Calculated properties

When Ba2Ir3 [No. 64] is calculated with DFT-r2SCAN, the states at the Fermi level per eV per atom of its element (Ba 5d) is 0.13 and the states at the Fermi level per eV per atom of its element (Ir 5d) is 0.71. We ran DFT-r2SCAN on VMoB3 [No. 63] and found that its states at the Fermi level per eV per atom of its element (V 3d) is 1.04, its states at the Fermi level per eV per atom of its element (Mo 4d) is 0.65 and its states at the Fermi level per eV per atom of its element (B 2p) is 0.063. We ran r2SCAN+rVV10 on Sr3AgBi3 [No. 12] and found that its states at the Fermi level per eV per atom of its element (Sr 4d) is 0.071, its states at the Fermi level per eV per atom of its element (Ag 4d) is 0.022, its states at the Fermi level per eV per atom of its element (Bi 6s) is 0.007 and its states at the Fermi level per eV per atom of its element (Bi 6p) is 0.15. When V3O4F2 [No. 2] is calculated with r2SCAN+U, the states at the Fermi level per eV per atom of its element (V 3d) is 0.077, the states at the Fermi level per eV per atom of its element (O 2p) is 0.009 and the states at the Fermi level per eV per atom of its element (F 2p) is 0.002.